Computed values

Q: What does r2SCAN+U give for vanadium tungsten oxide (V2W2O11) (P-1)?
A: The G is 53 GPa and the Young's modulus E is 130 GPa.

Q: What does r²SCAN give for YTaB4 (P6/mmm)?
A: The incompressibility is 233 GPa.

Q: What does r2SCAN+rVV10 give for the (1 0 1) face of rubidium vanadium chloride (RbVCl6) (C2/c)?
A: The surface energy is 0.22 J m-2.

Task: estimate the HSE06+D3 result for Na4Sn2Sb2IBr (R3m).
Answer: computed bandgap 1.31 eV

Q: What does HSE give for distrontium cerate (Pbam)?
A: The computed bandgap is 4.18 eV.

Task: estimate the r²SCAN result for SrLaY3Ge3O13 (P63).
Answer: G 52 GPa and Young's modulus E 137 GPa

Task: estimate the r²SCAN result for the (100) surface of ThPtSi3 (I4mm).
Answer: surface energy 1.10 J m-2

Q: What does GGA-PBEsol give for NaSc2ZrO2N2 (R-3m) (wavelength: 633, thickness: 10)?
A: The a* is -3, the CIE 1976 colour parameter b* is 23, the C* is 24, the solar absorptance α_s (flat surface) is 58 %, the daylight transmittance at a film thickness of 10 nm is 60 % and the spectral width of the hyperbolic region is 1.20 eV.

Task: estimate the r²SCAN result for the Ca-Al compound CaAl3 (R-3m).
Answer: magnetization M 0.00 μB per atom

Q: What does r2SCAN+U give for delafossite silver cobalt oxide (R-3m)?
A: The crystallographic density D_x is 7.57 g/cm^3 and the decomposition energy ΔE_d (compound minus competing phases) is -84 meV per atom.

Q: What does r²SCAN give for NaCaWReO8 (I-4)?
A: The G is 28 GPa and the Young's modulus E is 72 GPa.

Q: What does G₀W₀@r2SCAN (with r2SCAN's spin-orbit coupling added) give for chalcopyrite InGaP2 (I-42d)?
A: The smallest direct bandgap in single-shot GW (G₀W₀) with spin–orbit effects is 2.06 eV and the computed minimum direct gap minus fundamental gap from G0W0 with spin-orbit coupling is 0.00 eV.

Task: estimate the r2SCAN+rVV10 result for the (1 1 0) face of biphenyl (diphenyl).
Answer: surface energy 0.13 J m-2

Task: estimate the PBEsol, with the gap widened to HSE06's result for gallium aluminum nitride (GaAlN2) (Pmc2_1) (carriers: holes).
Answer: electronic dielectric constant with a scissor shift to the HSE06 band gap 4.6 and static permittivity ε_s (HSE06-corrected band gap) 8.8

Q: What does r2SCAN, for the best-conducting or the mean polarisation give for potassium thorium boride (K6ThB48) (Pm-3m)?
A: The energy of the first plasmon for the polarisation of highest conductivity or averaged over polarisations is 1.80 eV.

Q: What does r²SCAN give for scandium palladium lead germanide (Sc2Pd4PbGe) (P4/mmm)?
A: The incompressibility is 130 GPa.

Q: What does r²SCAN give for BeGaBO4 (I-4)?
A: The percentage of the positive CTE contribution offset by negative-Grüneisen modes at room temperature (r2SCAN) is 4 % and the r2SCAN full-QHA average linear CTE at room temperature is 3.4 ppm/°C.

Q: What does r2SCAN+U give for yttrium copper oxide (YCuO2) (Pnnm)?
A: The G is 55 GPa and the Young's modulus E is 142 GPa.

Q: What does r²SCAN give for LaCoBN (P4/nmm)?
A: The ΔE_f is -0.97 eV atom⁻¹.

Task: estimate the r2SCAN, with HSE06's ε∞ result for Ba3NbO6 (P1).
Answer: maximum thickness-extensional electromechanical coupling k_t² 3.5 %, piezoelectric voltage coefficient g_33 along the direction of its maximum 63.4 mV m/N, highest thin-film figure of merit for energy harvesting (e31,f²/ε) 3.6 GPa and maximum thickness-shear mode (TSM) coupling k² 5.2 %

Q: What does r²SCAN give for TaNbV4 (F-43m)?
A: The mean atomic volume is 15.0 A^3/atom.

Task: estimate the PBEsol+DMFT at 600 K with no U on the anions result for Mn2PdO6 (Pnnm).
Answer: DMFT absorption onset (α = 5 μm⁻¹) in the insulating state 0.9 eV, optical absorption coefficient α at λ = 633 nm (DMFT) 30.2 per μm, reflectance at a wavelength of 633 nm from dynamical mean-field theory 40 %, paramagnetic-phase gap from DMFT optics 0.4 eV and DMFT-calculated solar absorptivity of the insulator at a film thickness of 200 nm 88 %

Task: estimate the r²SCAN result for strontium gallium aluminum germanide (Sr4Ga4Al3Ge16) (P-43n).
Answer: mean atomic volume 22.6 A^3/atom

Task: estimate the r²SCAN result for cesium titanium molybdenum oxide (Cs2TiMo3O12) (P1).
Answer: incompressibility 13 GPa